According to r2SCAN+U, rhombohedral B2NiO6Sn (R-3, no. 148) has a magnetic moment per atom of 0.20 Bohr magnetons per atom.
At the r²SCAN level, monoclinic Na5O6Re (C2/m, no. 12) shows an average self-force constant of Na of 74 N/m, an average self-force constant of Re of 733 N/m and an average self-force constant of O of 209 N/m.
At the r²SCAN level, monoclinic O7TeThW (P21/c, no. 14) (for T = 600 K) shows a κL ∥ a (within one 100 nm grain) of 1.7 W m⁻¹ K⁻¹, a grain-interior phonon thermal conductivity parallel to b at 100 nm grain size of 1.1 W m⁻¹ K⁻¹ and a lattice contribution to the thermal conductivity along c within one grain of size 100 nm of 0.96 W m⁻¹ K⁻¹.
According to r²SCAN, monoclinic CaGeO3 (calcium metagermanate) (C2/c, no. 15) (for T = 600 K) has a frequency ω at which the normalized cumulative κL of 100 nm grains reaches 50% of 84 cm-1 and a frequency ω at which the normalized cumulative κL of 100 nm grains reaches 90% of 309 cm-1.
According to r²SCAN, YAg2In (Fm-3m) has a superconducting pairing gap of 0.018 meV, a London length λL of 48 nm, a SC coherence length (ξ) of 6300 nm, an electronic specific heat coefficient γ including electron-phonon enhancement of 4.6 mJ/(K² mol of formula units), a sum of the spin-up and spin-down DOS at the Fermi energy of 0.35 per eV per atom and an intraband plasma frequency Ωp of 4.9 eV.
According to r2SCAN+U, ZnMnO2 (I-42d) has a 298 K rms displacement ⟨u_c²⟩^(1/2) of zinc atoms of 0.091 Å, a r.m.s. amplitude of thermal vibration of Zn transverse to the c-axis at T = 298 K of 0.092 Å, a 298 K rms displacement ⟨u_c²⟩^(1/2) of manganese atoms of 0.099 Å, a r.m.s. amplitude of thermal vibration of Mn transverse to the c-axis at T = 298 K of 0.093 Å, a 298 K rms displacement ⟨u_c²⟩^(1/2) of oxygen atoms of 0.092 Å and a r.m.s. amplitude of thermal vibration of O transverse to the c-axis at T = 298 K of 0.091 Å.
At the r²SCAN level, ZnBe3O4 (I-42m) (at 300 K) shows a 50% thermal conductivity accumulation frequency of 101 cm-1 and a 90% thermal conductivity accumulation frequency of 423 cm-1.
At the r2SCAN+U and HSE06 level, FeCr2SeS3 (Cm) (remark: signs depend on the cell's orientation) shows a piezoelectric stress constant (e31) of 0.06 C/m², a piezoelectric stress constant (e32) of 0.02 C/m², a piezoelectric stress constant (e33) of -0.05 C/m² and a piezoelectric stress constant (e35) of -0.02 C/m².
At the r²SCAN level, Zn2(SeO3)F2 (Pnma) (at 300 K) shows a κL ∥ a (within one 100 nm grain) of 2.2 W m⁻¹ K⁻¹, a grain-interior phonon thermal conductivity parallel to b at 100 nm grain size of 3.1 W m⁻¹ K⁻¹ and a lattice contribution to the thermal conductivity along c within one grain of size 100 nm of 2.1 W m⁻¹ K⁻¹.
At the r²SCAN level, Y3Mg7Ru (P63/mmc) shows an intraband plasma frequency Ωp of 3.0 eV, a square root of the mean-square Fermi velocity of 0.42 ×10⁶ m/s, a sum of the spin-up and spin-down DOS at the Fermi energy of 0.50 per eV per atom, an electron–phonon coupling constant λ of 0.27, a λtr of 0.27 and a median phonon energy weighted by α_tr²F(ω)/ω of 16 meV.
At the r2SCAN+rVV10 level, BaN (C2/m) (remark: may be too low, without LO-TO splitting) shows a highest lattice vibrational frequency of 1494 cm-1.
According to PBEsol with spin–orbit coupling, C14 CeOs2 has an intraband plasma frequency Ωp of 2.6 eV, a square root of the mean-square Fermi velocity of 0.20 ×10⁶ m/s, a sum of the spin-up and spin-down DOS at the Fermi energy of 1.17 per eV per atom, an electron–phonon coupling constant λ of 0.61, a λtr of 0.60 and a median phonon energy weighted by α_tr²F(ω)/ω of 9.9 meV.
At the r²SCAN level, SrZrWO6 (P-31c) (at 300 K) shows a frequency ω at which the normalized cumulative κL of 100 nm grains reaches 50% of 60 cm-1 and a frequency ω at which the normalized cumulative κL of 100 nm grains reaches 90% of 228 cm-1.
At the r2SCAN+rVV10 level, rhombohedral AsNaTe2Zr2 (R-3m, no. 166) shows a dNN(Zr–As) of 2.70 Å, a dNN(Zr–Te) of 2.96 Å and a dNN(Na–Te) of 3.15 Å.
At the r2SCAN+U level, tetragonal BiNiO6Sb (P42nm, no. 102) (for T = 600 K) shows a median mean free path (MFP) of heat-conducting phonons of 32 nm, a median group velocity vg of the heat carriers of 3.1 km/s and a median τph (heat carriers) of 9.1 ps.
According to PBEsol with spin–orbit coupling, cubic AuBaGa (P213, no. 198) has an intraband plasma frequency Ωp of 1.7 eV, a square root of the mean-square Fermi velocity of 0.35 ×10⁶ m/s, an electron–phonon coupling-weighted log-average phonon energy ħω_log of 8.1 meV, an Allen–Dynes root-mean-square phonon frequency ω2 of 11 meV, a product λ⟨ω²⟩ of electron-phonon coupling strength and mean-square phonon energy of 24 meV² and a λ-weighted median phonon energy of 8.6 meV.